Simulation summary

Calculations on a (010) slab of SrCaH<sub>4</sub> (about 14 Å thick (on the ordered crystal's own axes)) with HSE yield a computed band gap of 3.5 eV.
With optB88-vdW, we obtain for In5GaBAlP8 [Pm] a computed band gap of 0.5 eV.
Calculations on a 2D form of monoclinic As<sub>2</sub>Se<sub>3</sub> (2 layers) with PBE+D3(BJ) yield a computed band gap of 1.1 eV. Experimentally, bulk As2Se3 (monoclinic, P21/c) has an optical gap of 2.0 eV (single crystal, 10 K, direct-transition fit to absorption edge).
With HSE06@PBE, we obtain for the (11-20) surface of SiGe [R-3m] (7.9 Å film, hydrogen-capped) a computed band gap of 1.8 eV. In experiments on Si0.5Ge0.5 (alloy, amorphous), the optical gap is 1.45 eV (film, hydrogenated a-Si,Ge:H, about 50 at.% Ge, glow discharge, Tauc plot).